Simulation summary

formula  symmetry  functional  remark  energy of formation [eV per atom]
monoclinic Na₂PbS₃SeZn  Cm, monoclinic  DFT-LDA  doubtful: it includes the strain energy of another functional's geometry  -0.67
monoclinic ordered PbS₀.₆Se₀.₄  C2/m, monoclinic  r2SCAN meta-GGA  -  -0.68
rhombohedral BiO₆SbZn₂  R-3, rhombohedral  DFT (PBEsol)  -  -1.40
tetragonal ordered Cd₀.₂₅Hg₀.₂₅Zn₀.₅Te  I-4, tetragonal  PET-OMat-S (machine-learned potential)  -  -0.39
orthorhombic ordered Hf₀.₅Ti₀.₅Si  Pmn2₁, orthorhombic  DFT-LDA  doubtful: it includes the strain energy of another functional's geometry  -0.86
tetragonal Cl₄KMgRb  I4mm, tetragonal  PET-OMat-S (machine-learned potential)  -  -2.09
Ta2MnVPt4  Cmmm  MS-B86bl  doubtful: it includes the strain energy of another functional's geometry  -0.68
NbMnIrNi  Pmmm  DFT-LDA  doubtful: it includes the strain energy of another functional's geometry  -0.25
tetragonal Mo₂Ru₃Ti  P4/mmm, tetragonal  MS-PBEl  -  -0.14
In3AsSb2  P-4m2  optB88-vdW  doubtful: it includes the strain energy of another functional's geometry  -0.11
LuCuGe  P63/mmc  DFT (PBEsol)  -  -0.67
cubic CNi₆Zn₂  Fm-3m, cubic  HSE06 hybrid DFT  -  -0.15
monoclinic Al₂In₃S₆Sb  C2/m, monoclinic  HSE06 hybrid DFT  -  -0.60
monoclinic As₆Ge₃MgZn₂  C2, monoclinic  HSE06 hybrid DFT  -  -0.23
rhombohedral Ba₂CuHg  R3m, rhombohedral  MACE-MPA-0 (machine-learned potential)  -  -0.22
ZrS  Cmcm  r²SCAN+SOC  -  -1.78
tetragonal Si₂Ta₂Ti  P4/mbm, tetragonal  r²SCAN-L  -  -0.63
tetragonal Cu₅SbTi  P4/mmm, tetragonal  DFT-LDA  -  0.12
rhombohedral AlInS₃  R3c, rhombohedral  r2SCAN meta-GGA  -  -0.95
trigonal Al₂Si₂Zr  P-3m1, trigonal  PET-MAD-S 1.6 (machine-learned potential)  -  -0.24
Li3SbS4  P-43m  LDA+SOC  doubtful: it includes the strain energy of another functional's geometry  -0.90
tetragonal BaNa₂SiTe₄  I-42m, tetragonal  BLYP  doubtful: it includes the strain energy of another functional's geometry  -0.92
orthorhombic AuBa₄CuMg₂Sn₄  Imm2, orthorhombic  rev-vdW-DF2  doubtful: it includes the strain energy of another functional's geometry  -0.53
hexagonal BiF₆HgK  P-6, hexagonal  AM05  doubtful: it includes the strain energy of another functional's geometry  -2.11
orthorhombic O₈Se₃Te  Ama2, orthorhombic  rVV10  -  -0.84
Ba4Se3Te  Pmmm  rev-vdW-DF2  -  -2.05
orthorhombic Cu₂V  Cmcm, orthorhombic  r2SCAN meta-GGA  -  0.16
Ba4CaS5  R-3m  r²SCAN+SOC  doubtful: it includes the strain energy of another functional's geometry  -2.42
monoclinic BiInO₄  C2/c, monoclinic  r²SCAN+rVV10  -  -1.32
rhombohedral dihafnium nitride  R-3m, rhombohedral  HSE06 hybrid DFT  doubtful: it includes the strain energy of another functional's geometry  -1.27
CaZn5Te6  P-31m  HSE06 hybrid DFT  -  -0.48
cubic CuPt₇  Fm-3m, cubic  SG4  -  -0.08